First-principles data

Compound  Functional  Remark  Refractive index at 633 nm
76ZnO–24MgO glass (mol%)  r2SCAN with HSE06's shift  a learned potential made the glass  1.967
62.5SnO2–25Ga2O3–12.5MgO glass (mol%)  r2SCAN with HSE06's shift  a learned potential made the glass  1.983